DFT results

FeNiB2 in P21/m, 2 + 2 superlattice; GGA-PBEsol; calculated density: 7.363 g cm⁻³; mean distance to the closest neighbouring atom: 1.944 Å; lattice parameter a: 3.921 Å; unit-cell edge length b: 3.016 Å; c: 5.195 Å; conventional-cell β: 91.66 degrees
Zn4S2TeSe in P-4m2, 2 + 2 superlattice; GGA-PBE; ΔE_f: -0.65 eV atom⁻¹
PtSSe, two-dimensional structure, two layers, parallel, Se over S; PET-OMat-S+D3(BJ) (machine-learned potential); bilayer binding energy: 0.304 J/m^2
NiPd in P4/mmm, 3 + 3 superlattice; GGA-PBE; net magnetic moment μ: 0.46 Bohr magnetons per atom